When thermal ALD of PtSi on Si-terminated PtSi(011) (axes b < a < c) from Pt(CH3)2(CO)2, then SiCl4, then H2 (doses: 10 Pa for 2 s then 100 Pa for 10 s then 100 Pa for 10 s, with 5 s purges) is calculated with a mean-field microkinetic model on optB88-vdW//rev-vdW-DF2 (worse than guessing on published processes) (remark: this model missed its lab check; growth from the precursor alone may be false; the model has no sink for the precursor's carbon, so any that stays limits growth; saturation is unsure, as dense layers rebuild the surface; no growth of PtSi, with solid C favoured; that may be false, as this functional puts deposition too far uphill; not yet steady), the net Pt GPC at 200 °C is 0.013 atoms/nm² and the net Si GPC at 200 °C is 0.00 atoms/nm².